Crystal & Space group & Case & Method & Remark & Isotropic ²⁹Si hyperfine parameter A_iso [MHz] & ²⁹Si dipolar hyperfine coupling T (A∥ = a_iso + 2T) [MHz] \\
\hline
silicon-I & - & S–Bi defect pair (S_Si–Bi_Si), charge 0, spin 1/2, about Cs symmetry, nucleus: Si with 4 Si at 2.34 to 2.36 Å, 5.82 Å from the atom with the most spin, mean of 2 alike & PBEsol on HSE06 geometries & probably depends on the cell's size; the isotropic part lacks core polarization & -19.9 & -0.47 \\
3C-silicon carbide & - & Pt dopant on a Si site (Pt_Si), 3C polytype, charge 0, spin 1, about Cs symmetry, nucleus: Si with 4 C at 1.84 to 1.88 Å, 3.13 Å from the atom with the most spin & PBEsol on HSE06 geometries & the ground state is unsure; the isotropic part lacks core polarization & 1.13 & 0.07 \\
β-silicon nitride & P63/m & Rh dopant on a Si site (Rh_Si), charge -1, spin 1, about C1 symmetry, nucleus: Si with 4 N at 1.66 to 1.75 Å, 3.11 Å from the atom with the most spin & hybrid DFT (HSE06) & the isotropic part lacks core polarization & -6.25 & 0.59 \\